First-principles data

We ran MVS on L12 Fe3Ga (space group Pm-3m) and found that its theoretical E_gap is 0.0 eV.
When MoSr3O6 (space group P21/c) (+1% (100) biaxial strain) is calculated with HSE06 hybrid DFT, the theoretical E_gap is 3.7 eV.